First-principles data

We ran PBEsol on HSE06 geometries on a vacancy–sodium defect pair (v_O–Na_Mg) in MgO (magnesium oxide) [Fm-3m] (charge 0, spin 1/2, about C4v symmetry) and found that its N↑ − N↓ summed over all Mg atoms is 0.66 electrons, its N↑ − N↓ summed over all Na atoms is 0.10 electrons and its N↑ − N↓ summed over all O atoms is 0.24 electrons.